Relaxed structures from a DFT study of these cases:
- a Se vacancy with added NH near the interface of amorphous HfO2 on monolayer WSe2
- a Se vacancy near the interface of amorphous HfO2 on monolayer WSe2

They can include metastable forms and reference structures, such as a clean host or a free molecule. Learned potentials proposed many of the starting structures, and made any amorphous part.

A periodic cell (H9Hf50NO104Se31W16), relaxed in HSE06+D3(BJ):
211
Lattice="13.1978 0 0 0 11.4296 0 0 0 20.1295" pbc="T T T"
Se 5.206 0.653 1.418
Se 8.556 0.621 1.533
Se 6.87 3.484 1.508
Se 8.539 6.37 1.548
Se 6.904 9.229 1.548
Se 1.889 0.617 1.587
Se 11.838 0.628 1.609
Se 0.271 3.485 1.586
Se 3.543 3.459 1.578
Se 10.224 3.481 1.556
Se 1.917 6.347 1.609
Se 5.183 6.338 1.552
Se 11.847 6.344 1.585
Se 0.276 9.199 1.604
Se 3.527 9.231 1.577
Se 10.206 9.217 1.59
W 6.812 11.171 3.137
W 1.917 2.517 3.241
W 5.227 2.467 3.15
W 8.534 2.536 3.163
W 0.272 5.384 3.25
W 3.569 5.364 3.222
W 6.87 5.387 3.162
W 10.182 5.388 3.206
W 11.829 8.241 3.249
W 5.216 8.279 3.166
W 8.53 8.276 3.208
W 10.166 11.115 3.241
W 3.635 11.156 3.171
W 11.827 2.533 3.251
W 1.934 8.263 3.255
W 0.281 11.096 3.27
N 5.229 0.645 4.189
Se 8.444 0.654 4.839
Se 6.874 3.453 4.786
Se 8.504 6.341 4.828
Se 5.235 6.362 4.799
Se 6.839 9.276 4.819
Se 1.996 0.614 4.886
Se 11.814 0.63 4.912
Se 3.612 3.42 4.859
Se 0.276 3.483 4.904
Se 10.143 3.488 4.862
Se 1.933 6.334 4.886
Se 11.807 6.33 4.898
Se 0.28 9.189 4.917
Se 10.162 9.206 4.891
Se 3.627 9.266 4.859
H 5.203 0.626 5.199
H 5.843 6.727 7.038
H 2.877 5.745 7.155
O 5.511 3.442 7.298
H 8.542 7.064 7.323
H 0.438 0.359 7.522
O 3.581 6.119 7.695
O 0.207 10.862 7.685
O 1.013 2.095 7.76
O 11.026 2.545 7.813
O 6.172 6.369 7.871
O 8.47 7.74 8.006
Hf 6.023 1.791 8.21
O 2.89 9.396 8.193
O 4.098 0.978 8.261
O 8.021 1.393 8.495
O 13.153 5.051 8.49
O 1.102 7.687 8.546
Hf 12.755 3.172 8.602
Hf 5.045 4.765 8.719
O 11.998 8.646 8.918
O 6.092 11.178 8.977
Hf 2.46 1.907 9.075
O 3.24 3.81 9.129
O 10.747 6.394 9.053
Hf 3.043 7.544 9.123
Hf 0.713 9.665 9.097
Hf 9.998 2.053 9.347
Hf 10.077 8.254 9.331
O 5.063 8.547 9.348
Hf 4.132 10.498 9.289
Hf 6.889 7.516 9.481
O 8.83 3.764 9.637
Hf 12.808 6.697 9.568
O 9.931 11.261 9.708
O 5.862 2.975 9.767
O 2.172 11.411 9.798
O 8.19 9.216 9.867
Hf 7.877 11.243 9.903
O 11.858 1.354 10.202
O 0.916 2.945 10.213
O 6.529 5.554 10.163
O 4.108 6.044 10.222
O 11.355 3.645 10.323
Hf 9.99 5.197 10.624
O 1.681 6.245 10.606
O 2.311 9.041 10.617
O 8.874 7.048 10.746
O 13.119 10.583 10.906
Hf 2.435 4.371 10.993
O 8.428 1.453 11.118
O 3.249 2.125 11.107
Hf 7.391 3.319 11.066
O 13.179 8.027 11.203
O 10.558 9.009 11.233
Hf 11.237 11.142 11.298
O 11.642 6.073 11.41
O 4.333 10.774 11.355
O 6.453 7.866 11.584
O 7.122 10.51 11.7
Hf 12.71 2.654 11.781
Hf 1.755 10.979 11.837
Hf 5.289 6.085 11.895
O 8.925 4.346 12.148
Hf 1.775 7.74 12.136
Hf 8.518 8.773 12.087
O 6.335 1.919 12.328
Hf 4.426 1.302 12.437
O 0.947 4.216 12.38
O 3.84 4.678 12.381
O 6.423 4.476 12.509
O 3.883 7.811 12.46
O 0.798 1.228 12.641
O 11.288 1.283 12.645
Hf 5.341 9.383 12.599
Hf 11.764 7.657 12.671
O 9.411 10.659 12.905
Hf 7.685 0.526 13.155
O 1.43 9.479 13.165
O 11.826 3.711 13.309
O 2.987 0.178 13.353
O 9.807 8.075 13.54
O 0.491 7.057 13.577
O 5.637 11.298 13.618
O 7.216 8.952 13.714
O 12.006 9.486 13.734
O 8.62 2.257 13.809
O 3.709 2.483 13.991
Hf 7.892 4.231 13.959
Hf 0.065 5.029 14.11
O 8.034 6.228 14.133
O 5.292 6.311 14.061
Hf 10.597 2.395 14.221
O 11.478 6.198 14.161
Hf 4.302 4.367 14.427
Hf 1.89 1.528 14.461
O 2.735 5.621 14.57
O 4.879 9.006 14.616
O 0.684 3.096 14.826
Hf 10.324 9.978 14.785
O 7.689 0.021 15.148
O 10.487 0.585 15.141
O 6.259 3.866 15.069
Hf 6.679 7.555 15.085
Hf 0.408 9.352 15.122
O 9.645 4.263 15.159
Hf 9.797 6.491 15.185
Hf 3.564 7.313 15.237
O 1.224 11.254 15.444
Hf 5.638 10.765 15.568
O 2.226 8.684 15.771
O 10.223 8.319 16.003
O 11.5 2.604 16.105
O 13.178 5.146 16.121
O 11.978 10.191 16.16
O 5.236 7.125 16.409
O 2.29 2.086 16.477
O 4.235 3.995 16.533
O 7.977 6.899 16.463
O 13.159 7.872 16.649
O 6.671 9.396 16.621
O 6.065 1.155 16.692
O 4.023 11.108 16.805
O 8.121 2.875 16.899
Hf 0.238 3.214 16.897
Hf 8.254 0.793 17.018
O 2.995 6.577 17.043
O 9.579 10.653 17.018
Hf 11.413 0.573 17.065
Hf 6.185 3.385 17.066
O 10.189 5.837 17.127
Hf 10.108 3.731 17.271
Hf 1.932 0.147 17.403
O 0.077 1.178 17.587
Hf 12.433 6.176 17.819
Hf 1.743 7.996 17.808
O 9.963 1.664 17.944
Hf 10.632 8.991 17.874
O 6.468 5.135 18.028
Hf 3.2 3.12 18.083
O 11.918 4.138 18.135
Hf 4.737 6.445 18.207
Hf 8.146 6.414 18.327
O 1.401 9.934 18.276
Hf 5.048 0.515 18.443
O 1.408 3.752 18.377
O 7.288 0.031 18.598
Hf 6.987 9.409 18.589
O 5.207 2.59 18.662
O 8.819 8.402 18.671
O 3.096 1.134 18.79
O 11.384 7.518 18.838
O 11.576 10.635 18.76
O 9.001 4.576 18.944
O 0.827 6.617 18.851
O 6.443 7.463 18.927
O 3.635 8.037 18.942
H 12.49 10.498 19.042
O 3.606 4.969 19.138
H 2.692 5.289 19.236
H 4.12 8.875 19.159
O 5.193 10.081 19.159
H 8.479 3.992 19.502

A periodic cell (H9Hf50NO104Se31W16, charge -1, net moment 1 μB), relaxed in HSE06+D3(BJ):
211
Lattice="13.1978 0 0 0 11.4296 0 0 0 20.1295" pbc="T T T"
Se 5.225 0.656 1.387
Se 8.576 0.62 1.528
Se 6.896 3.477 1.506
Se 8.556 6.367 1.546
Se 6.928 9.228 1.545
Se 1.919 0.61 1.601
Se 11.861 0.623 1.615
Se 0.292 3.481 1.591
Se 3.562 3.456 1.58
Se 10.242 3.475 1.563
Se 1.942 6.346 1.617
Se 5.207 6.337 1.552
Se 11.869 6.339 1.59
Se 0.301 9.197 1.611
Se 3.55 9.237 1.588
Se 10.234 9.212 1.588
W 5.252 2.442 3.142
W 6.81 11.19 3.125
W 1.937 2.515 3.245
W 8.55 2.526 3.171
W 3.6 5.361 3.223
W 6.889 5.38 3.159
W 10.197 5.385 3.207
W 5.239 8.279 3.169
W 8.562 8.274 3.203
W 10.182 11.106 3.234
W 3.689 11.168 3.182
W 11.847 2.53 3.255
W 0.294 5.38 3.254
W 11.853 8.238 3.252
W 1.956 8.263 3.26
W 0.302 11.09 3.277
N 5.272 0.653 4.215
Se 6.884 3.417 4.808
Se 8.518 6.339 4.827
Se 5.265 6.361 4.802
Se 6.862 9.288 4.814
Se 2.029 0.611 4.891
Se 8.433 0.649 4.857
Se 11.825 0.625 4.913
Se 3.641 3.407 4.856
Se 0.297 3.48 4.908
Se 10.16 3.484 4.863
Se 1.961 6.329 4.885
Se 11.825 6.326 4.899
Se 0.303 9.184 4.923
Se 10.184 9.204 4.895
Se 3.659 9.27 4.867
H 5.339 0.68 5.248
H 5.871 6.688 7.034
H 2.928 5.821 7.062
O 5.456 3.472 7.275
H 8.526 7.094 7.301
H 0.433 0.363 7.511
O 3.576 6.133 7.702
O 0.198 10.87 7.689
O 1.006 2.097 7.762
O 11.015 2.553 7.806
O 6.183 6.35 7.882
O 8.456 7.753 8.001
Hf 6.026 1.752 8.061
O 2.87 9.405 8.2
O 4.087 0.986 8.267
O 8.026 1.39 8.479
O 13.135 5.049 8.5
O 1.091 7.688 8.549
Hf 12.743 3.167 8.598
Hf 5.042 4.74 8.719
O 11.986 8.651 8.915
O 6.085 11.181 8.945
O 10.732 6.402 9.048
Hf 2.458 1.913 9.072
O 3.221 3.82 9.142
Hf 3.039 7.545 9.113
Hf 0.708 9.668 9.091
Hf 9.972 2.055 9.329
Hf 10.062 8.262 9.322
O 5.056 8.555 9.336
Hf 4.13 10.511 9.274
Hf 6.877 7.515 9.475
O 8.819 3.769 9.62
Hf 12.792 6.702 9.564
O 5.883 2.966 9.693
O 9.914 11.258 9.7
O 2.163 11.418 9.802
O 8.174 9.223 9.865
Hf 7.854 11.256 9.884
O 11.844 1.355 10.185
O 0.901 2.944 10.214
O 6.529 5.548 10.18
O 4.108 6.069 10.218
O 11.339 3.647 10.324
Hf 9.971 5.197 10.613
O 1.669 6.246 10.608
O 2.29 9.047 10.625
O 8.859 7.055 10.738
O 13.101 10.584 10.899
Hf 7.347 3.324 11.026
Hf 2.414 4.372 10.992
O 8.407 1.46 11.104
O 3.236 2.137 11.109
O 13.162 8.026 11.203
O 10.544 9.013 11.228
O 4.336 10.777 11.342
Hf 11.219 11.148 11.281
O 11.621 6.074 11.406
O 6.437 7.871 11.581
O 7.109 10.515 11.694
Hf 12.69 2.656 11.77
Hf 1.732 10.973 11.83
Hf 5.277 6.089 11.889
O 8.898 4.353 12.13
Hf 1.763 7.739 12.133
Hf 8.504 8.782 12.077
O 6.318 1.921 12.313
Hf 4.413 1.296 12.422
O 0.926 4.214 12.378
O 3.82 4.69 12.375
O 6.39 4.465 12.507
O 3.867 7.819 12.47
O 0.779 1.226 12.636
O 11.267 1.289 12.626
Hf 5.331 9.388 12.597
Hf 11.749 7.655 12.667
O 9.396 10.662 12.901
Hf 7.671 0.532 13.143
O 1.409 9.477 13.165
O 2.972 0.174 13.339
O 11.806 3.712 13.301
O 9.791 8.076 13.534
O 0.478 7.048 13.57
O 5.625 11.301 13.618
O 7.207 8.954 13.71
O 11.994 9.476 13.74
O 8.612 2.256 13.803
Hf 7.88 4.229 13.934
O 3.698 2.481 13.98
Hf 0.045 5.026 14.102
O 8.019 6.226 14.128
O 5.286 6.314 14.059
Hf 10.585 2.392 14.212
O 11.461 6.196 14.156
Hf 1.877 1.526 14.449
Hf 4.302 4.362 14.412
O 2.735 5.614 14.568
O 4.874 9.008 14.617
O 0.666 3.09 14.817
Hf 10.309 9.973 14.781
O 7.68 0.031 15.14
O 10.51 0.576 15.118
O 6.255 3.859 15.062
Hf 6.671 7.558 15.086
Hf 0.398 9.346 15.122
O 9.628 4.26 15.152
Hf 9.781 6.486 15.182
Hf 3.56 7.309 15.229
O 1.212 11.253 15.435
Hf 5.632 10.765 15.57
O 2.221 8.679 15.76
O 10.209 8.313 16
O 11.485 2.604 16.097
O 13.165 5.14 16.112
O 11.969 10.176 16.169
O 5.228 7.127 16.407
O 2.277 2.086 16.464
O 4.227 3.99 16.52
O 7.967 6.893 16.462
O 13.159 7.858 16.634
O 6.668 9.399 16.623
O 6.056 1.153 16.696
O 4.012 11.111 16.798
O 8.111 2.871 16.897
Hf 0.227 3.208 16.888
Hf 8.239 0.79 17.019
O 2.988 6.572 17.035
O 9.569 10.654 16.987
Hf 11.405 0.57 17.052
Hf 6.176 3.385 17.06
O 10.181 5.832 17.12
Hf 10.095 3.728 17.264
Hf 1.928 0.144 17.392
O 0.066 1.175 17.577
Hf 12.424 6.171 17.811
Hf 1.736 7.988 17.8
O 9.952 1.657 17.93
Hf 10.616 8.993 17.87
O 6.457 5.134 18.021
Hf 3.189 3.122 18.073
O 11.906 4.133 18.126
Hf 4.726 6.444 18.206
Hf 8.133 6.412 18.331
O 1.397 9.928 18.253
O 1.397 3.754 18.362
Hf 5.039 0.519 18.452
O 7.28 0.027 18.599
Hf 6.971 9.408 18.603
O 5.192 2.596 18.65
O 8.808 8.401 18.661
O 3.084 1.138 18.778
O 0.818 6.61 18.842
O 11.381 7.522 18.821
O 11.534 10.648 18.758
O 8.992 4.574 18.936
O 6.432 7.459 18.921
O 3.621 8.031 18.938
O 3.598 4.965 19.129
O 5.172 10.074 19.138
H 12.43 10.527 19.095
H 2.687 5.286 19.249
H 4.101 8.87 19.162
H 8.492 3.997 19.523

A periodic cell (H9Hf50NO104Se31W16, charge -2), relaxed in HSE06+D3(BJ):
211
Lattice="13.1978 0 0 0 11.4296 0 0 0 20.1295" pbc="T T T"
Se 5.25 0.677 1.292
Se 8.601 0.634 1.503
Se 6.909 3.498 1.49
Se 10.265 3.486 1.54
Se 5.224 6.364 1.531
Se 8.583 6.379 1.514
Se 6.953 9.26 1.523
Se 1.948 0.622 1.582
Se 11.899 0.648 1.577
Se 0.326 3.493 1.573
Se 3.599 3.472 1.57
Se 11.897 6.342 1.569
Se 1.965 6.357 1.595
Se 0.323 9.206 1.583
Se 10.262 9.219 1.554
Se 3.568 9.263 1.573
W 5.279 2.418 3.12
W 8.574 2.543 3.147
W 6.912 5.416 3.135
W 5.265 8.303 3.146
W 6.813 11.224 3.099
W 1.967 2.528 3.228
W 11.876 2.544 3.231
W 0.322 5.389 3.236
W 3.624 5.392 3.206
W 10.22 5.397 3.183
W 11.876 8.246 3.223
W 1.969 8.273 3.237
W 8.589 8.284 3.171
W 0.319 11.098 3.248
W 10.23 11.117 3.194
W 3.744 11.204 3.152
N 5.291 0.661 4.062
Se 8.494 0.64 4.8
Se 3.682 3.424 4.834
Se 6.895 3.46 4.767
Se 10.181 3.495 4.84
Se 5.289 6.391 4.782
Se 8.544 6.36 4.805
Se 3.676 9.3 4.838
Se 6.897 9.321 4.782
Se 2.059 0.613 4.863
Se 11.854 0.638 4.887
Se 0.327 3.488 4.89
Se 1.984 6.346 4.871
Se 11.848 6.337 4.875
Se 0.32 9.197 4.896
Se 10.208 9.22 4.856
H 6.294 0.945 6.283
H 2.941 5.832 7.032
H 5.878 6.646 7.035
O 5.447 3.436 7.297
H 8.517 7.1 7.312
H 0.418 0.343 7.516
O 3.564 6.125 7.706
O 0.18 10.853 7.704
O 0.983 2.082 7.775
O 10.993 2.547 7.822
O 6.184 6.324 7.892
Hf 6.004 1.65 7.98
O 8.446 7.757 8.013
O 2.844 9.384 8.212
O 4.05 0.945 8.291
O 8.016 1.379 8.539
O 13.112 5.037 8.509
Hf 12.725 3.153 8.613
O 1.071 7.674 8.56
Hf 5.052 4.691 8.732
O 11.97 8.64 8.93
O 6.054 11.158 9.021
Hf 2.444 1.903 9.079
O 3.198 3.804 9.139
O 10.714 6.393 9.062
Hf 3.023 7.515 9.113
Hf 0.697 9.653 9.106
Hf 9.949 2.045 9.341
Hf 10.048 8.254 9.344
O 5.026 8.523 9.347
Hf 4.096 10.494 9.295
Hf 6.855 7.518 9.478
O 8.811 3.761 9.644
Hf 12.776 6.688 9.576
O 9.905 11.251 9.722
O 5.86 3.03 9.754
O 2.136 11.405 9.82
O 8.165 9.218 9.888
Hf 7.837 11.254 9.912
O 11.838 1.353 10.192
O 0.889 2.942 10.225
O 6.523 5.599 10.204
O 4.07 6.024 10.239
O 11.331 3.645 10.344
Hf 9.955 5.189 10.632
O 1.644 6.238 10.617
O 2.281 9.041 10.637
O 8.863 7.056 10.767
O 13.087 10.576 10.917
Hf 7.321 3.299 11.034
Hf 2.421 4.371 10.99
O 8.397 1.443 11.15
O 3.217 2.124 11.122
O 13.151 8.024 11.213
O 10.538 9.013 11.248
Hf 11.209 11.147 11.294
O 11.614 6.071 11.418
O 4.312 10.764 11.368
O 6.422 7.881 11.598
O 7.095 10.507 11.725
Hf 12.683 2.659 11.777
Hf 1.718 10.969 11.844
Hf 5.269 6.086 11.89
Hf 1.754 7.733 12.138
Hf 8.492 8.777 12.092
O 8.898 4.353 12.153
O 6.304 1.915 12.349
Hf 4.4 1.288 12.43
O 0.924 4.213 12.386
O 3.815 4.676 12.389
O 6.382 4.466 12.518
O 3.854 7.81 12.487
O 0.765 1.221 12.65
O 11.256 1.293 12.633
Hf 5.321 9.384 12.616
Hf 11.739 7.654 12.674
O 9.389 10.657 12.92
Hf 7.661 0.529 13.16
O 1.399 9.47 13.177
O 11.8 3.713 13.313
O 2.959 0.17 13.354
O 0.471 7.045 13.579
O 9.784 8.073 13.55
O 5.612 11.295 13.64
O 7.202 8.949 13.732
O 8.604 2.252 13.83
O 11.987 9.473 13.754
Hf 7.874 4.228 13.938
O 3.69 2.473 13.992
Hf 0.042 5.023 14.106
O 8.014 6.225 14.14
O 5.281 6.311 14.07
Hf 10.578 2.391 14.22
O 11.456 6.195 14.167
Hf 4.3 4.356 14.413
Hf 1.869 1.524 14.456
O 2.729 5.606 14.576
O 4.866 9.002 14.633
O 0.658 3.089 14.824
Hf 10.3 9.968 14.791
O 10.517 0.571 15.122
O 6.249 3.854 15.071
Hf 6.667 7.553 15.1
Hf 0.392 9.341 15.131
O 7.675 0.027 15.159
O 9.622 4.261 15.165
Hf 9.776 6.483 15.192
Hf 3.555 7.3 15.233
O 1.201 11.25 15.442
Hf 5.625 10.758 15.587
O 2.216 8.673 15.764
O 10.2 8.309 16.012
O 11.479 2.602 16.104
O 13.161 5.136 16.118
O 11.962 10.168 16.186
O 5.221 7.121 16.418
O 2.266 2.085 16.47
O 4.22 3.985 16.524
O 7.963 6.879 16.475
O 13.155 7.85 16.637
O 6.67 9.387 16.629
O 6.051 1.149 16.711
O 4.001 11.11 16.802
O 8.104 2.868 16.909
Hf 0.221 3.204 16.894
Hf 8.232 0.789 17.032
O 2.982 6.565 17.039
O 9.565 10.654 16.993
Hf 11.401 0.568 17.057
Hf 6.169 3.385 17.066
O 10.185 5.83 17.131
Hf 10.088 3.727 17.27
Hf 1.927 0.14 17.395
O 0.061 1.172 17.583
Hf 12.419 6.165 17.814
Hf 1.732 7.982 17.802
O 9.949 1.655 17.936
Hf 10.613 8.993 17.879
O 6.449 5.131 18.032
Hf 3.183 3.121 18.078
O 11.902 4.128 18.133
Hf 4.72 6.441 18.216
Hf 8.128 6.408 18.346
O 1.393 9.923 18.252
O 1.39 3.754 18.366
Hf 5.034 0.52 18.47
O 7.277 0.022 18.61
Hf 6.969 9.405 18.613
O 5.183 2.602 18.653
O 8.806 8.396 18.663
O 3.077 1.138 18.778
O 0.814 6.603 18.843
O 11.385 7.525 18.825
O 11.526 10.652 18.767
O 8.985 4.566 18.938
O 6.429 7.457 18.925
O 3.611 8.027 18.94
O 3.586 4.965 19.128
O 5.161 10.058 19.112
H 12.418 10.535 19.112
H 4.093 8.867 19.158
H 2.675 5.287 19.251
H 8.488 3.995 19.532

A periodic cell (H9Hf50NO104Se31W16, charge +2), relaxed in HSE06+D3(BJ):
211
Lattice="13.1978 0 0 0 11.4296 0 0 0 20.1295" pbc="T T T"
Se 5.309 0.681 1.338
Se 8.641 0.651 1.547
Se 6.968 3.504 1.536
Se 1.986 0.648 1.611
Se 11.921 0.665 1.598
Se 0.355 3.515 1.589
Se 3.636 3.476 1.601
Se 10.315 3.513 1.557
Se 2 6.349 1.61
Se 5.279 6.339 1.558
Se 8.64 6.382 1.557
Se 11.944 6.362 1.604
Se 0.365 9.228 1.6
Se 3.63 9.249 1.606
Se 6.994 9.239 1.557
Se 10.292 9.238 1.585
W 6.866 11.206 3.142
W 5.325 2.445 3.168
W 8.64 2.568 3.18
W 3.65 5.384 3.23
W 6.97 5.411 3.175
W 10.278 5.409 3.218
W 2.01 8.256 3.241
W 5.322 8.269 3.173
W 8.627 8.288 3.209
W 11.918 8.272 3.249
W 10.264 11.143 3.236
W 3.784 11.217 3.192
W 1.988 2.55 3.253
W 11.913 2.563 3.254
W 0.359 5.405 3.263
W 0.355 11.132 3.264
N 5.324 0.665 4.047
Se 8.548 0.675 4.832
Se 6.972 3.48 4.795
Se 5.324 6.362 4.811
Se 8.606 6.362 4.839
Se 3.711 9.264 4.811
Se 6.939 9.282 4.815
Se 2.065 0.642 4.879
Se 11.898 0.663 4.911
Se 3.691 3.442 4.858
Se 0.352 3.511 4.919
Se 10.247 3.518 4.883
Se 2.013 6.351 4.892
Se 11.899 6.363 4.909
Se 0.371 9.216 4.908
Se 10.253 9.234 4.89
H 5.8 6.627 7.046
H 2.967 9.427 6.996
H 2.815 5.532 7.168
O 5.471 3.371 7.306
H 8.482 7.002 7.342
H 0.346 0.277 7.574
O 3.515 5.957 7.672
O 0.111 10.779 7.713
O 0.953 2.071 7.782
O 11.011 2.494 7.857
O 6.113 6.283 7.889
O 8.381 7.701 7.995
O 2.924 9.364 7.956
Hf 5.974 1.707 8.205
O 4.046 0.905 8.272
O 7.975 1.308 8.487
O 13.135 5.042 8.459
O 1.044 7.695 8.497
Hf 12.713 3.171 8.641
Hf 5.017 4.671 8.749
O 11.896 8.623 8.886
O 10.662 6.372 9.001
Hf 2.41 1.849 9.072
Hf 2.981 7.422 9.082
O 6.02 11.135 9.07
Hf 0.549 9.626 9.202
O 3.23 3.711 9.259
Hf 9.98 8.236 9.324
O 4.981 8.487 9.262
Hf 4.11 10.435 9.344
Hf 9.944 1.994 9.375
Hf 12.719 6.692 9.503
Hf 6.816 7.469 9.476
O 8.8 3.724 9.634
O 2.089 11.311 9.689
O 5.83 2.891 9.772
O 9.898 11.202 9.767
O 8.102 9.175 9.856
Hf 7.85 11.204 9.934
O 6.47 5.483 10.178
O 4.048 6.018 10.197
O 11.717 1.371 10.349
O 0.87 2.917 10.259
O 11.358 3.696 10.341
O 2.4 8.975 10.376
Hf 9.942 5.187 10.597
O 1.629 6.279 10.562
O 8.805 7.02 10.739
O 13.098 10.686 10.942
Hf 2.312 4.431 11.006
O 8.421 1.439 11.116
O 3.073 1.743 11.142
Hf 7.354 3.298 11.074
O 13.159 8.129 11.077
O 10.485 8.98 11.221
O 11.604 6.148 11.338
O 4.29 10.703 11.372
Hf 11.176 11.114 11.429
O 6.361 7.833 11.553
O 7.111 10.475 11.732
Hf 12.614 2.713 11.847
Hf 1.756 11.306 11.763
Hf 5.223 6.042 11.894
Hf 1.739 7.861 12.039
O 8.88 4.351 12.129
Hf 8.458 8.728 12.102
O 6.33 1.888 12.319
O 0.857 4.292 12.397
O 3.754 4.647 12.368
O 3.797 7.802 12.438
Hf 4.44 1.26 12.484
O 6.357 4.443 12.528
Hf 11.718 7.695 12.628
Hf 5.275 9.33 12.631
O 0.77 1.357 12.723
O 11.288 1.266 12.796
O 9.392 10.663 12.918
O 1.453 9.653 12.997
Hf 7.676 0.509 13.168
O 2.971 0.229 13.401
O 11.809 3.738 13.41
O 0.489 7.153 13.486
O 9.783 8.079 13.535
O 11.939 9.61 13.532
O 5.609 11.274 13.623
O 7.117 8.879 13.708
O 8.566 2.261 13.807
O 3.759 2.52 13.987
Hf 7.872 4.243 13.953
O 5.223 6.313 14.026
O 8.021 6.237 14.121
O 11.49 6.252 14.144
Hf 0.066 5.108 14.197
Hf 10.542 2.413 14.295
Hf 1.942 1.649 14.501
Hf 4.304 4.404 14.462
O 2.671 5.606 14.61
O 4.738 9.001 14.635
Hf 0.459 9.638 14.81
Hf 10.296 10.021 14.819
O 0.735 3.217 14.903
O 6.261 3.917 15.099
Hf 6.628 7.508 15.115
O 7.686 11.315 15.131
O 9.622 4.257 15.156
Hf 9.794 6.491 15.192
O 10.193 0.652 15.322
Hf 3.419 7.321 15.266
O 1.321 11.332 15.416
Hf 5.62 10.725 15.571
O 1.845 8.538 15.741
O 12.057 10.373 15.884
O 10.247 8.327 15.973
O 11.509 2.576 16.13
O 13.085 5.217 16.241
O 5.134 7.04 16.376
O 2.331 2.093 16.504
O 7.963 6.856 16.453
O 6.076 1.116 16.65
O 4.237 4.004 16.55
O 6.627 9.293 16.575
O 4.014 11.062 16.822
Hf 8.348 0.729 16.936
O 8.142 2.811 16.891
Hf 0.216 3.241 16.948
Hf 11.427 0.522 17.136
Hf 6.211 3.379 17.077
O 10.169 5.792 17.133
O 2.882 6.654 17.086
O 9.708 10.539 17.113
O 12.701 7.944 17.193
Hf 10.083 3.679 17.303
Hf 1.963 0.159 17.429
O 0.108 1.173 17.589
Hf 1.553 7.988 17.874
Hf 10.808 8.79 17.89
O 9.985 1.621 18.001
O 6.456 5.122 18.041
Hf 3.221 3.119 18.104
Hf 12.318 6.074 18.11
O 11.87 4.024 18.24
Hf 4.699 6.471 18.219
Hf 8.171 6.399 18.329
O 1.386 9.95 18.316
Hf 5.095 0.49 18.421
O 1.416 3.739 18.415
Hf 7.026 9.371 18.534
O 7.337 11.405 18.511
O 8.813 8.356 18.629
O 5.229 2.571 18.656
O 11.802 10.459 18.665
O 3.127 1.123 18.802
H 12.76 10.328 18.802
O 6.42 7.446 18.919
O 8.975 4.526 18.963
O 0.801 6.574 19.013
O 3.557 8.043 18.976
O 11.077 7.253 19.108
O 3.594 4.984 19.154
H 2.67 5.292 19.228
H 4.051 8.876 19.169
O 5.24 10.071 19.16
H 8.41 3.944 19.479
